Calculations on Sc3Zr2N5 in R-3m (spin-orbit: if heavy) with DFT-r2SCAN yield an electrical resistivity of a square nanowire 8 nm wide at 300 K (r2SCAN, with any SOC correction) of 27.4 μΩ cm.

Calculations on Ti2O in Pbcn (spin-orbit: if heavy) with DFT-r2SCAN yield an electrical resistivity of a square nanowire 8 nm wide at 300 K (r2SCAN, with any SOC correction) of 48.7 μΩ cm.

With DFT-r2SCAN, we obtain for NbSi in Cmcm an electrical resistivity of a square nanowire 8 nm wide at 300 K (r2SCAN, with any SOC correction) of 32.6 μΩ cm, an electron Drude lifetime τD at T = 300 K from r2SCAN, with spin–orbit correction if any of 5.1 fs, a ρph(77 K) from Ziman's formula (r2SCAN, with any SOC correction) of 5.65 μΩ cm, a r2SCAN plasma energy including any spin-orbit correction of 5.52 eV, a phonon-limited TCR at 300 K (r2SCAN, including any SOC correction) of 0.361 % per K and an electrical resistivity anisotropy ratio (max/min) of 1.70.

With DFT-r2SCAN, we obtain for L12 Ni3Ge in Pm-3m an electrical resistivity of a square nanowire 8 nm wide at 300 K (r2SCAN, with any SOC correction) of 67.1 μΩ cm, an electron Drude lifetime τD at T = 300 K from r2SCAN, with spin–orbit correction if any of 35.6 fs, a ρph(77 K) from Ziman's formula (r2SCAN, with any SOC correction) of 5.54 μΩ cm, a r2SCAN plasma energy including any spin-orbit correction of 1.91 eV, a phonon-limited TCR at 300 K (r2SCAN, including any SOC correction) of 0.366 % per K and a resistivity anisotropy ρ_max/ρ_min (r2SCAN, with any spin-orbit correction) of 1.00.

Calculations on Rb3O in C2/m (spin-orbit: if heavy) with DFT-r2SCAN yield an electrical resistivity of a square nanowire 8 nm wide at 300 K (r2SCAN, with any SOC correction) of 43.4 μΩ cm.

Calculations on TiNbC2 in R-3m (spin-orbit: if heavy) with DFT-r2SCAN yield an electrical resistivity of a square nanowire 8 nm wide at 300 K (r2SCAN, with any SOC correction) of 32.7 μΩ cm.

With DFT-r2SCAN, we obtain for ScZrAl6 in Fm-3m (spin-orbit: if heavy) an electrical resistivity of a square nanowire 8 nm wide at 300 K (r2SCAN, with any SOC correction) of 32.3 μΩ cm.

With DFT-r2SCAN, we obtain for Zr2Mo3Al in P6_3/mmc (spin-orbit: if heavy) an electrical resistivity of a square nanowire 8 nm wide at 300 K (r2SCAN, with any SOC correction) of 35.7 μΩ cm.

With DFT-r2SCAN, we obtain for YZr2N3 in P-3m1 (spin-orbit: if heavy) an electrical resistivity of a square nanowire 8 nm wide at 300 K (r2SCAN, with any SOC correction) of 29.6 μΩ cm.

Calculations on Ni4GeSi3 in Pm (spin-orbit: if heavy) with DFT-r2SCAN yield an electrical resistivity of a square nanowire 8 nm wide at 300 K (r2SCAN, with any SOC correction) of 17.4 μΩ cm.

With DFT-r2SCAN, we obtain for Pd5Cu2In2 in P42/mnm (spin-orbit: if heavy) an electrical resistivity of a square nanowire 8 nm wide at 300 K (r2SCAN, with any SOC correction) of 17.4 μΩ cm.

Calculations on Ni2InGa in Pmm2 (spin-orbit: if heavy) with DFT-r2SCAN yield an electrical resistivity of a square nanowire 8 nm wide at 300 K (r2SCAN, with any SOC correction) of 7.4 μΩ cm.

With DFT-r2SCAN, we obtain for Sc7B10S2 in P-6m2 (spin-orbit: if heavy) an electrical resistivity of a square nanowire 8 nm wide at 300 K (r2SCAN, with any SOC correction) of 21.2 μΩ cm.

Calculations on Mg3GaN in Pm-3m with DFT-r2SCAN yield an electrical resistivity of a square nanowire 8 nm wide at 300 K (r2SCAN, with any SOC correction) of 29.2 μΩ cm, an electron Drude lifetime τD at T = 300 K from r2SCAN, with spin–orbit correction if any of 14.6 fs, a ρph(77 K) from Ziman's formula (r2SCAN, with any SOC correction) of 1.64 μΩ cm, a r2SCAN plasma energy including any spin-orbit correction of 5.01 eV, a phonon-limited TCR at 300 K (r2SCAN, including any SOC correction) of 0.396 % per K and a resistivity anisotropy ρ_max/ρ_min (r2SCAN, with any spin-orbit correction) of 1.00.

With DFT-r2SCAN, we obtain for MoCrC2 in P-6m2 (spin-orbit: if heavy) an electrical resistivity of a square nanowire 8 nm wide at 300 K (r2SCAN, with any SOC correction) of 21.2 μΩ cm.

With DFT-r2SCAN, we obtain for Sc6C2O2N in C2/m (spin-orbit: if heavy) an electrical resistivity of a square nanowire 8 nm wide at 300 K (r2SCAN, with any SOC correction) of 44.1 μΩ cm.

With DFT-r2SCAN, we obtain for Ru4AlSi3 in R-3m (spin-orbit: if heavy) an electrical resistivity of a square nanowire 8 nm wide at 300 K (r2SCAN, with any SOC correction) of 23.7 μΩ cm.

With DFT-r2SCAN, we obtain for MnGaSi in I4/mmm an electrical resistivity of a square nanowire 8 nm wide at 300 K (r2SCAN, with any SOC correction) of 43.5 μΩ cm, an electron Drude lifetime τD at T = 300 K from r2SCAN, with spin–orbit correction if any of 12.5 fs, a ρph(77 K) from Ziman's formula (r2SCAN, with any SOC correction) of 4.81 μΩ cm, a r2SCAN plasma energy including any spin-orbit correction of 3.19 eV, a phonon-limited TCR at 300 K of 0.384 % per K and a resistivity anisotropy ρ_max/ρ_min (r2SCAN, with any spin-orbit correction) of 6.50.

With DFT-r2SCAN, we obtain for Li5B4 in P-3m1 (spin-orbit: if heavy) an electrical resistivity of a square nanowire 8 nm wide at 300 K (r2SCAN, with any SOC correction) of 20.6 μΩ cm.

With DFT-r2SCAN, we obtain for YZrNbB6 in P6mm (spin-orbit: if heavy) an electrical resistivity of a square nanowire 8 nm wide at 300 K (r2SCAN, with any SOC correction) of 30.2 μΩ cm.

Calculations on Cr2SiB2 in Cmmm (spin-orbit: if heavy) with DFT-r2SCAN yield an electrical resistivity of a square nanowire 8 nm wide at 300 K (r2SCAN, with any SOC correction) of 19.7 μΩ cm.

With DFT-r2SCAN, we obtain for Sr4O3 in R-3m (spin-orbit: if heavy) an electrical resistivity of a square nanowire 8 nm wide at 300 K (r2SCAN, with any SOC correction) of 61.3 μΩ cm.

With DFT-r2SCAN, we obtain for Pd5CuZn3 in P-31m (spin-orbit: if heavy) an electrical resistivity of a square nanowire 8 nm wide at 300 K (r2SCAN, with any SOC correction) of 24.5 μΩ cm.

With DFT-r2SCAN, we obtain for Sc5As4Se in I4/m (spin-orbit: if heavy) an electrical resistivity of a square nanowire 8 nm wide at 300 K (r2SCAN, with any SOC correction) of 34.6 μΩ cm.